Calculated properties

* diamond cubic Si [Fd-3m], interstitial Cu, net spin 0 μB at charge +1 and 1 μB at charge 0: r2SCAN (remark: depends on the cell's size; this method missed its lab check) (+/0) level relative to the valence band maximum 0.65 eV, (+/0) level's depth below the conduction band minimum 0.12 eV [expt.: Si (Fd-3m): defect level below the conduction band 0.15 eV (for Cu, donor, interstitial Cu)]
* zircon-type hafnium silicate, silicon-site vacancy, total magnetic moment 2 μB for q = -2 and 1 μB for q = -3: HISS (remark: one charge is never the lowest (negative U); the spin is unsure; this method missed its lab check) (2-/3-) level relative to the valence band maximum 3.48 eV, (2-/3-) level's depth below the conduction band minimum 4.73 eV